Simulation summary

HfZrO4 (space group Pc), Ga on Hf's site next to W on Hf's site, polar orthorhombic phase, Hf and Zr in alternate (001) planes, charge -2, spin 3/2, about C1 symmetry, nucleus: Zr with 7 O at 2.04 to 2.25 Å, 3.43 Å from the atom with the most spin by DD-PBE0 on HSE06 geometries → spin density integrated over the atom's Voronoi cell 0.009 electrons
m-ZrO$_2$, vacancy on the oxygen sublattice paired with substitutional silicon on the zirconium site, charge +1, spin 1/2, on the O site with 3 Zr at a mean 2.09 Å, about C1 symmetry, nucleus: Zr with 6 O at 2.04 to 2.35 Å, 3.82 Å from the atom with the most spin by DFT-HSE06 (remark: this charge is never the stable one) → spin density integrated over the atom's Voronoi cell 0.321 electrons, PAW-sphere s spin population of the atom 0.037 electrons, integrated p spin density inside the atomic PAW sphere 0.005 electrons, atomic d spin population ρ$_d$ (PAW sphere) 0.140 electrons, atomic f spin population ρ$_f$ (PAW sphere) 0.001 electrons
baddeleyite-type HfO$_2$, hydrogen interstitial paired with substitutional strontium on the hafnium site, charge 0, spin 1/2, about C1 symmetry, nucleus: Hf with 7 O at 1.97 to 2.32 Å, 2.1 Å from the atom with the most spin by DFT-HSE06 (remark: this charge is never the stable one) → spin density integrated over the atom's Voronoi cell -0.013 electrons, PAW-sphere s spin population of the atom -0.001 electrons, atomic d spin population ρ$_d$ (PAW sphere) -0.012 electrons
hexagonal La$_2$O$_3$ (space group P-3m1), vacancy on the oxygen sublattice paired with substitutional aluminum on the lanthanum site, charge -2, spin 1, on the O site with 4 La at a mean 2.39 Å, about C1 symmetry, nucleus: La with 7 O at 2.31 to 2.75 Å, 8.73 Å from the atom with the most spin by DFT-HSE06 (remark: the ground state is unsure; probably depends on the cell's size) → spin density integrated over the atom's Voronoi cell 0.007 electrons, atomic d spin population ρ$_d$ (PAW sphere) 0.004 electrons, atomic f spin population ρ$_f$ (PAW sphere) 0.002 electrons
InP, substitutional platinum on the indium site, charge +1, spin 1, about Cs symmetry, nucleus: In with 4 P at 2.55 to 2.59 Å, 4.18 Å from the atom with the most spin, mean of 2 alike by r2SCAN on HSE06 geometries (remark: the ground state is unsure) → spin density integrated over the atom's Voronoi cell 0.022 electrons
4H-SiC (space group P6$_3$mc), substitutional magnesium on the silicon site paired with substitutional boron on the carbon site, 4H polytype, charge -2, spin 1/2, on the quasi-cubic site of C and the quasi-cubic site of Si, about C3v symmetry, nucleus: Si with 4 C at 1.89 to 1.91 Å, 2.89 Å from the atom with the most spin by DD-PBE0 on HSE06 geometries → spin density integrated over the atom's Voronoi cell 0.006 electrons
β-Si$_3$N$_4$ (space group P6$_3$/m), substitutional titanium on the silicon site paired with silicon on the nitrogen site, charge 0, spin 1/2, on the N site with 3 Si at a mean 1.73 Å, about Cs symmetry, nucleus: Si with 3 N at 1.85 to 1.99 Å, part of the defect, 2.64 Å from the atom with the most spin by DD-PBE0 on HSE06 geometries → spin density integrated over the atom's Voronoi cell 0.011 electrons
Ge, hydrogen interstitial paired with a substitutional tin atom, at the measured lattice, charge 0, spin 1/2, about C3v symmetry, nucleus: Ge with 4 Ge at 2.45 Å, 6.26 Å from the atom with the most spin, mean of 3 alike by DD-PBE0 on HSE06 geometries (remark: this charge is never the stable one; sensitive to the k-mesh) → spin density integrated over the atom's Voronoi cell 0.013 electrons
AlN, substitutional selenium on the nitrogen site, charge 0, spin 1/2, about Cs symmetry, nucleus: Al with 4 N at 1.86 to 1.90 Å, 4.96 Å from the atom with the most spin, mean of 2 alike by r2SCAN on HSE06 geometries → spin density integrated over the atom's Voronoi cell 0.011 electrons
GaAs, gallium on the arsenic site paired with gallium on the arsenic site, charge -1, spin 1/2, about C1 symmetry, nucleus: As with 4 Ga at 2.45 to 2.49 Å, 4.14 Å from the atom with the most spin by PBEsol on HSE06 geometries (remark: sensitive to the k-mesh) → spin density integrated over the atom's Voronoi cell 0.036 electrons
alpha-Al2O3 (space group R-3c), Ca on Al's site next to Hf on Al's site, charge +2, spin 1, about C1 symmetry, nucleus: Hf with 6 O at 2.00 to 2.08 Å, part of the defect, 5.36 Å from the atom with the most spin by DD-PBE0 on HSE06 geometries → spin density integrated over the atom's Voronoi cell 0.000 electrons
GaN, substitutional gold on the gallium site, charge 0, spin 1, about Cs symmetry, nucleus: Ga with 4 N at 1.93 to 1.95 Å, 3.32 Å from the atom with the most spin, mean of 2 alike by DD-PBE0 on HSE06 geometries (remark: the ground state is unsure) → spin density integrated over the atom's Voronoi cell 0.000 electrons
α-quartz SiO2 (space group P3221), Zr on Si's site next to interstitial Cu, charge 0, spin 1/2, about C1 symmetry, nucleus: Cu with 3 O at 2.13 to 2.44 Å and 1 Zr at 2.61 Å, part of the defect and with the most spin by DD-PBE0 on HSE06 geometries (remark: this charge is never the stable one) → spin density integrated over the atom's Voronoi cell 0.420 electrons
Si, manganese interstitial paired with a substitutional gold atom, charge +1, spin 3/2, about C3v symmetry, nucleus: Si with 4 Si at 2.34 to 2.35 Å, 4.84 Å from the atom with the most spin, mean of 3 alike by DD-PBE0 on HSE06 geometries (remark: may be spin-contaminated; sensitive to the k-mesh) → spin density integrated over the atom's Voronoi cell 0.018 electrons
rutile TiO2 (space group P42/mnm), Y on Ti's site, charge 0, spin 1/2, about C1 symmetry, nucleus: Y with 6 O at 2.15 to 2.20 Å, part of the defect, 3.52 Å from the atom with the most spin by PBEsol on HSE06 geometries → spin density integrated over the atom's Voronoi cell 0.000 electrons
cubic Y2O3 (space group Ia-3), Fe on Y's site, charge +1, spin 2, on the Y site with 6 O at a mean 2.28 Å, about Ci symmetry, nucleus: Y with 6 O at 2.23 to 2.33 Å, 4.01 Å from the atom with the most spin, mean of 2 alike by DFT-HSE06 → spin density integrated over the atom's Voronoi cell 0.002 electrons, integrated p spin density inside the atomic PAW sphere 0.002 electrons, atomic d spin population ρ$_d$ (PAW sphere) 0.002 electrons, atomic f spin population ρ$_f$ (PAW sphere) 0.001 electrons
HfSiO4 (space group I41/amd), Ti on Hf's site next to a vacancy of Si, charge -3, spin 1/2, about Cs symmetry, nucleus: Hf with 8 O at 1.92 to 2.36 Å, 4.5 Å from the atom with the most spin by DFT-HSE06 → spin density integrated over the atom's Voronoi cell 0.002 electrons, atomic d spin population ρ$_d$ (PAW sphere) 0.002 electrons
sinoite (Si$_2$N$_2$O), substitutional cobalt on the silicon site, charge -2, spin 3/2, about C1 symmetry, nucleus: N with 2 Si at 1.65 Å and 1 Co at 1.96 Å, 1.96 Å from the atom with the most spin, the lower in isotropic coupling's size of 2 such by r2SCAN on HSE06 geometries → spin density integrated over the atom's Voronoi cell 0.073 electrons